Computed values

Ti(cyclo[CCHCHCHCH])Cl3* dissociation on Al-terminated Al3Ti(110) (forming TiCl3* + cyclo[CCHCHCHCH]*) by rev-vdW-DF2 (remark: this method missed its lab check) → transition-state energy relative to the adsorbed reactant 0.67 eV
amorphous Si3N4 with surface densities of 4.3 NH2 and 4.3 NH per nm², reaction RuCpEt(CO)2 → RuC9H10O2* (in which the surface's Si-N bond parts; RuCpEt(CO)2 = dicarbonyl(cyclopentadienyl)(ethyl)ruthenium) at a full inhibitor layer of acetic acid (bound by AcOH + NH2* → C2H3O2* + NH3; 4.3 per nm²), less one molecule per cell,, in-plane cell area 1.16 nm², pressure of the gas 10 Pa by transition-state theory on HSE06-D3(BJ)//r2SCAN+rVV10 (remark: not checked against measurements; its edge-sharing tetrahedra may be unusually reactive; one patch of a glass that a learned potential made; the product can fall back, so it assumes a further step that takes 1 s; the slab has a lower form; with estimated vibrations) → log10 of the site-normalised net rate (s⁻¹) at 150 °C, parallel reactions not considered -10.2, log10 of the site-normalised net rate (s⁻¹) at 250 °C, parallel reactions not considered -8.9, log10 of the site-normalised net rate (s⁻¹) at 350 °C, parallel reactions not considered -9.3
wurtzite AlN with Ca on 4.17% of the cation sites and O on 4.17% of the anion sites, stress-free, one quasi-random Al46Ca2N46O2 cell by r2SCAN+rVV10 → Bader charge of Al (average) 2.50 e, Bader charge of Ca (average) 1.44 e, Bader charge of N (average) -2.49 e, Bader charge of O (average) -1.74 e
oxygen interstitial (O_i) in a-In-Ga-Zn-O with In:Ga:Zn = 1:3:2, site with a peroxo group for q = 0, binding Ga (1.87 Å) and Zn (2.05 Å) through one O, Zn (2.07 Å) and In (2.14 Å) through the other by HSE06 (remark: a learned potential made the glass; not checked against measurements, and a related check on crystals missed; the RPA puts such levels lower in energy; one site in one model) → (0/2-) thermodynamic transition level below the conduction band edge 1.19 eV
gas-phase dissociation ZrH(NHMe)3 → ZrH(NHMe)2 + NHMe by B2GP-PLYP-D3(BJ)//ωB97X-D3(BJ) (remark: not checked against measurements) → bond dissociation energy (BDE) at 0 K 4.18 eV
nickel monosilicide (space group #62), Pd atom occupying a Ni lattice site, chemical potentials bounded by the elemental phases or spontaneous vacancy formation, competing compounds not considered by optB86b-vdW on r2SCAN geometries (remark: not checked against measurements) → defect formation energy of dissolved Pd, Ni-rich chemical potentials, bulk Pd reference 0.22 eV, defect formation energy of dissolved Pd, Si-rich chemical potentials, bulk Pd reference -0.76 eV
Al-terminated Al3Ta(110) with one Ta atom 4.0 Å below the surface replaced by Ge, optimized geometry has Ge off its nominal site by rev-vdW-DF2 → height h of Ge above the top atoms of the bare surface -2.90 angstrom, distance of Ge from the ideal lattice position 1.08 angstrom, Ge–Al NN distance 2.62 angstrom, Ge–Ta NN distance 3.12 angstrom, AIM atomic charge q_Ge -1.32 e, maximal displacement magnitude among host atoms 0.77 angstrom
gas-phase dissociative electron attachment e⁻ + TaCl4(OtBu) → TaCl4⁻ + OtBu by r2SCAN-D4//ωB97X-D3(BJ) (remark: not checked against measurements; a ground state's spin is unsure) → thermochemical threshold E_th(0 K) 2.53 eV
diamond cubic silicon, Na–Sn complex (Na_i–Sn_Si), charge +1, atom: Si with 3 Si at 2.31 to 2.42 Å, 1 Na at 2.54 Å and 1 Sn at 2.62 Å, 2.5 Å from the defect by r2SCAN ΔSCF (remark: such values missed their lab check; one k-point can split like atoms by about 0.3 eV; the frozen core may make Si's shifts 10 to 20% too large) → Si 2p XPS chemical shift relative to the defect-free host 0.33 eV, initial-state contribution to the Si 2p core-level shift relative to the perfect crystal 0.43 eV, final-state contribution to the Si 2p core-level shift relative to the perfect crystal -0.10 eV
CHC* → CH* + C* on Al/Co-terminated CoAl(110) by harmonic transition-state theory on rev-vdW-DF2 (remark: this method missed its lab check on barriers) → log10 k_fwd (s⁻¹) at 200 °C -3.3, log10 k_fwd (s⁻¹) at 300 °C -0.5, log10 k_fwd (s⁻¹) at 400 °C 1.5, log10 k_b (s⁻¹ per site, unit coverages) at 300 °C 0.0
gaseous SF3Cl, name: chlorotrifluorosulfur by ωB97M-V without VV10//ωB97X-D3(BJ) → dipole moment 0.73 D
aluminum nitride (space group #186), slip by 1/3[-12-10] on the (10-10) plane, glide-plane interlayer distance 1.75 Å, compressed 3% perpendicular to the slip plane, enthalpy at that constant normal stress by HSE06 on r2SCAN geometries (remark: not checked against measurements) → unstable stacking-fault energy, relaxed only along the normal 3009 mJ/m²
Mo (space group Im-3m), Ag on Mo's site at the 1/2⟨111⟩ 71° mixed dislocation, Burgers vector 1/2⟨111⟩, line along ⟨111⟩, glide plane (110), one defect per 8.1 Å of line by RPBE on PBEsol geometries (remark: the same calculation in r2SCAN missed its lab check in other metals) → defect–dislocation interaction energy, with attraction counted as positive 0.91 eV
B20 cobalt monosilicide (space group #198), B atom occupying a Si lattice site by r²SCAN (remark: not checked against measurements) → lowest eigenvalue of the elastic dipole tensor (positive for lattice expansion) -7.2 eV, intermediate eigenvalue of the elastic dipole tensor (positive for lattice expansion) -4.2 eV, largest principal value of the elastic dipole tensor (positive for lattice expansion) -4.2 eV
non-crystalline In–Ga–Zn oxide with [In]:[Ga]:[Zn] = 1:1:2, Ga atom (bonded to 5 O; 3.73 Å from the defect) at an O vacancy holding one H (charge -1; as H on metal; the missing O was bonded to 1 In and 2 Zn; nearest metals Zn at 1.6 Å, Zn at 1.9 Å, In at 2.0 Å, Zn at 3.0 Å and Zn at 3.1 Å) by r²SCAN (remark: not checked against measurements; a learned potential made the glass; it may ionize in a larger cell; metals trap two of the electrons, and in HSE06 such forms are almost never as stable as charge +1; without the cell's charged background, about 0.2 eV higher per unit of positive charge; with the core hole its sign may differ) → initial-state ΔBE(Ga 1s) vs. the Ga mean in the defect-free film 0.45 eV, initial-state contribution to the Ga 1s binding energy shift, referenced to the same atom with no defect present -0.01 eV
α-quartz SiO2(0001) with 9.7 Q2 silanols (OH groups) per nm², etch step (*O)2Si(OH)2 + FNO(g) → (*O)2SiF(OH) + OH(NO)(g) (FNO replacing OH), A = 1.44 nm² per surface cell by HSE06-D3(BJ)//r2SCAN+rVV10 (remark: not checked against measurements) → adsorption energy of the unreacted molecule (negative = exothermic) -0.19 eV, reaction energy from the separated reactants to the separated products -0.26 eV, lowest reaction energy found among the sites, separated reactants to separated products -0.35 eV, energy of the adsorbed products relative to the separated reactants, before desorption -0.62 eV, ΔE_des of the gaseous product 0.36 eV
K4P3 (space group #63), r2SCAN-optimized geometry with lattice parameters a < b < c by HSE06 (remark: without dispersion, so weakly bound layers or chains may lie too far apart) → Sharvin conductance per unit area through the (001) plane 0.0512 ×10¹⁵ S/m², Sharvin conductance per unit area through the (100) plane 0.184 ×10¹⁵ S/m², Sharvin conductance per unit area through the (010) plane 0.0186 ×10¹⁵ S/m², Sharvin conductance per unit area through the (110) plane 0.168 ×10¹⁵ S/m², Sharvin conductance per unit area through the (101) plane 0.174 ×10¹⁵ S/m², Sharvin conductance per unit area through the (011) plane 0.0333 ×10¹⁵ S/m²
c-boron arsenide, Ni atom occupying a B lattice site, under the most favourable growth conditions for the dopant, Δμ_Ni = -0.82 eV and Δμ_B = -0.24 eV relative to the elemental phases by r2SCAN with HSE06 band edges (remark: not checked against measurements) → charge-state +1 formation energy (E_F at the VB maximum) 2.22 eV, charge-state 0 formation energy (E_F at the VB maximum) 2.56 eV, charge-state -1 formation energy (E_F at the VB maximum) 3.44 eV, charge-state -2 formation energy (E_F at the VB maximum) 5.21 eV, ΔH_f (E_F = E_VBM + E_g/2) 2.53 eV
carbon (space group #227), substitutional Ba dopant, neutral defects at 1e20 cm⁻³ by PBEsol (partly with r2SCAN force constants) + T-matrix and Boltzmann transport (remark: the same calculation in r2SCAN missed its lab check; from a small supercell, whose images affect the defect strongly) → average phonon-defect scattering rate at 4 THz due to the mass difference only 11 ns⁻¹, average phonon-defect scattering rate at 6 THz due to the mass difference only 340 ns⁻¹, average phonon-defect scattering rate at 8 THz due to the mass difference only 530 ns⁻¹, average phonon-defect scattering rate at 12 THz due to the mass difference only 86 ns⁻¹, average phonon-defect scattering rate at 16 THz due to the mass difference only 57 ns⁻¹, average phonon-defect scattering rate at 24 THz due to the mass difference only 80 ns⁻¹
Ruddlesden-Popper Sr3Ti2O7 with 2 Ti replaced by Hf per 2 formula units, lowest arrangement found, stress-free, space group Cc, the ideal Ruddlesden-Popper cell's axes a ≤ b by LDA (remark: not checked against measurements; the cell is polar, so this may be a frozen ferroelectric's response; includes local shifts around the defects) → ionic polarisation using formal charges 6.0 μC/cm2
gas-phase reaction AsH3 + HF → AsH2F + H2 by ωB97M-V//PBE0-D3(BJ) → ΔH_298K for the reaction 21.4 kJ/mol, Gibbs free energy change of the reaction at 298 K and 1 bar 24 kJ/mol, Gibbs free energy change of the reaction at 500 K and 1 bar 26 kJ/mol, Gibbs free energy change of the reaction at 700 K and 1 bar 27 kJ/mol
reaction Ru(cymene)(chd)* → Ru(cyclo[C(CH(CH3)2)CHCHC(CH2)CHCH])(chd)* + H* on Ru(0001) precovered with 3.8 NH per nm², 1.59 nm² cell, chd: 1,3-cyclohexadiene, cymene: p-cymene by harmonic transition-state theory on rev-vdW-DF2 (remark: this method missed its lab check on clean surfaces' barriers; any barrier to entering the layer is left out; may be too fast, as any rise to the separated fragments isn't counted) → common logarithm of the reaction probability per surface collision from the gas phase at 300 °C, layer blocking not included 0.0
antipolar orthorhombic (Pbca) Hf0.5Zr0.5O2 with Gd on 12.5% of the cation sites and compensating vacancies on 3.12% of the O sites, stress-free, one quasi-random Hf14Zr14Gd4O62 cell by r²SCAN (remark: not checked against measurements) → energy relative to the polar orthorhombic Pca2_1 phase 0.2 meV per formula unit
H interstitial in amorphous InGaZnO4 (cooling rate 3 K/ps), structure 8, 168 atoms per cell by DD-PBE0 + transition-state theory with r2SCAN prefactors (remark: a learned potential made the glass; the activation energy is too high, to judge by measurements) → log10 of the defect diffusion coefficient in cm²/s for charge state +1 at 100 °C -19.0, log10 of the defect diffusion coefficient in cm²/s for charge state +1 at 200 °C -15.3, log10 of the defect diffusion coefficient in cm²/s for charge state +1 at 300 °C -12.9, log10 of the defect diffusion coefficient in cm²/s for charge state +1 at 400 °C -11.3